First-principles data

When an O atom (of a hydroxyl; neighbours Ga at 2.00 Å (which has 5 O), In at 2.28 Å (5 O); H at 0.982 Å; 0.98 Å from the defect) at interstitial H (charge +1; as a hydroxyl; nearest metals Ga at 2.4 Å, In at 2.6 Å, Ga at 2.8 Å, Ga at 2.9 Å and Zn at 3.0 Å) in InGaZnO4 in the amorphous state (1 eV broadening, energy scale calibrated to ZnO's measured peak) is calculated with r2SCAN with a full core hole (remark: not checked against measurements; a learned potential made the glass; includes a lasting rearrangement of the glass), the O K-edge XAS peak cross-section (1st of 3 peaks) is 0.80 Mb, the cross section at the 2nd of 3 maxima in the O K-edge NEXAFS is 1.23 Mb and the absolute height of the 3rd of 3 oxygen K-edge absorption peaks is 1.15 Mb.